DFT results

MS2 run on GaNbZn₂ in P4/mmm, no. 123 finished: calculated bandgap energy = 0.00 eV
MACE-MPA-0+D3(BJ) (machine-learned potential) run on Br₆CsLiSn in P312, no. 149 finished: c44 = 3.57 GPa, highest Gamma-point phonon wavenumber of the calculated cell = 242.8 1/cm, νH = 0.330, vL (polycrystal) = 2.104 km/s, transverse sound velocity vt of the polycrystalline aggregate = 1.059 km/s, ΘD (elastic) = 105.6 K
GGA-PBEsol run on Cu3Pt in R-3m, on the lattice of Cu3Ni (remark: without LO-TO splitting) finished: highest phonon wavenumber at q = 0 (without LO–TO splitting) = 331 1/cm
GGA-PBEsol run on SSeZr in P2₁/m, no. 11 (remark: doubtful: it includes the strain energy of another functional's geometry) finished: E − E(P3m1) = 1.52 meV/atom
GGA-PBEsol run on ordered Mg₀.₅Zn₀.₅Te in P3̄1m, no. 162 finished: E_form = -0.46 eV atom⁻¹
DFT-LDA run on HNZn₂ in R3̄m, no. 166 finished: E_form = 0.20 eV atom⁻¹
optB88-vdW run on InMg₆Sn in P6̄m2, no. 187 (remark: doubtful: it includes the strain energy of another functional's geometry) finished: E_form = -0.04 eV atom⁻¹
r2SCAN meta-GGA run on Au₅F₈In in I4̄m2, no. 119 finished: E_form = -1.22 eV atom⁻¹
GGA-PBEsol run on Cd₂STe₃Zn₂ in C2, no. 5 finished: average electron effective mass = 0.08 m_0
MACE-MPA-0 (machine-learned potential) run on cubic IrNiO₆Sr₂ finished: highest Gamma-point phonon wavenumber of the calculated cell = 754.0 1/cm
r2SCAN meta-GGA run on Ba2IrNiO6 in Fm-3m, +2% biaxial strain in the (001) plane (remark: doubtful: two programs disagree under PBEsol) finished: net magnetic moment μ = 0.50 μB per atom
r2SCAN meta-GGA run on AlB4P3As2 in R3m, at 1.5 GPa finished: ΔV/V = -1.113 %